Simulation summary

Crystal, System, Method, Remark, Result
dissociation of SiHBr₂* into SiBr₂* and H* on the Si-terminated TiSi(210) surface (lattice parameters b < c < a), -, rev-vdW-DF2, this method missed its lab check, transition-state energy relative to the adsorbed reactant 0.61 eV
a-GaZnO (Ga:Zn = 1:5), "O atom (neighbours Ga at 1.83 Å (which has 4 O), Zn at 1.95 Å (4 O), Zn at 2.04 Å (4 O), Zn at 2.10 Å (5 O)), pristine, quenched model 2", LAK ΔSCF on r2SCAN geometries, not checked against measurements; a learned potential made the glass, "O 1s chemical shift in binding energy, referenced to the average of all O sites in the defect-free film 0.12 eV"
a-Al₂O₃ surface covered with fluorine at 7.2 atoms/nm², "reaction F* + HfCl4 → Cl* + HfFCl3, 10 Pa gas pressure, 1.11 nm² cell", transition-state theory on ωB97M-V//r2SCAN+rVV10, r2SCAN+rVV10 missed its lab check on sticking probabilities; a higher saddle may lie on the way; a lower path may exist; includes a rearrangement of the surface; one patch of a glass that a learned potential made; other bonds change too; the saddle may be that of another motion; the slab has a lower form; with estimated vibrations, "activation energy of the reaction from the adsorbed state, from the local Arrhenius slope at 250 °C 1.00 eV; log10(k/s⁻¹) from the adsorbed state at 250 °C 3.3"
polar orthorhombic (Pca21) Hf0.5Zr0.5O2 with Ce on 6.25% of the cation sites, "(001) film at +1% biaxial strain, one quasi-random Hf15Zr15Ce2O64 cell, uniform polarization reversal with the polar and spacer layers swapping roles", HSE06 on r2SCAN+rVV10 geometries, -, calculated bandgap energy (at the transition state) 4.15 eV